Q: What does PET-OMat-S (machine-learned potential) give for tetragonal Al1 Ir1 Rh2 (P4/mmm)?
A: The compression modulus is 228 GPa.

Q: What does SevenNet-l3i5 (machine-learned potential) give for Au5CuSn6 (P-3m1) (-0.8% biaxial strain in the (0001) plane)?
A: The elastic strain energy is 0.660 meV atom⁻¹ and the mean biaxial stress (tension positive) is -0.564 GPa.

Q: What does SevenNet-0 (machine-learned potential) give for CdMnSe2 (P3m1)?
A: The formation energy is -0.51 eV per atom.

Task: estimate the PBE+SOC result for hexagonal Ga1 Ge1 (P6₃/mmc).
Answer: electronic DOS in a window of about ±0.2 eV centered on the Fermi energy 0.452 states/eV per atom and average Fermi velocity 11.15 10⁵ m/s

Task: estimate the DFT (LDA) result for tetragonal Ba2 O6 Ru1 V1 (P4/mmm) (+2.4% [100]/[001] shear strain).
Answer: electronic DOS in a window of about ±0.2 eV centered on the Fermi energy 0.472 states/eV per atom and largest atomic spin magnetic moment 0.674 μB

Task: estimate the SCAN result for orthorhombic H2 Hg1 O4 Si1 (Pmc2₁).
Answer: hole eff. mass (directional harmonic avg.) 1.604 m_0

Task: estimate the DFT (r2SCAN) result for monoclinic F5 Mn1 Na1 (C2/c).
Answer: magnetization M 0.43 μB/atom

Task: estimate the PET-OMat-S (machine-learned potential) result for K2AuInI6 (P4/mmm).
Answer: formation energy -0.84 eV per atom

Q: What does DFT (PBEsol) give for monoclinic N3 Ti2 Zr1 (C2/m) ((010) in-plane biaxial strain of -1.2%)?
A: The electronic DOS in a window of about ±0.4 eV centered on the Fermi energy is 0.380 states/eV per atom, the elastic strain energy is 5.371 meV atom⁻¹ and the mean biaxial stress (tension positive) is -6.966 GPa.

Q: What does DFT (LDA) give for Mo4SSe7 (Cm) (+2.4% biaxial strain in the (100) plane)?
A: The hole eff. mass (directional harmonic avg.) is 0.723 m_0.

Q: What does PET-MAD-S 1.6 (machine-learned potential) give for NaAgBr2 (P4/mmm)?
A: The minimum optical phonon frequency ω_min at the Γ point (imaginary modes negative) is 44.52 cm-1.

Task: estimate the PET-OMat-S (machine-learned potential) result for Cu (Fm-3m).
Answer: compression modulus 145 GPa
In the lab, it shows a bulk modulus of 140 GPa (293 K, soft).